Computed values

[PBEsol] ClCs5F4 (C2/m, monoclinic): compression modulus = 19 GPa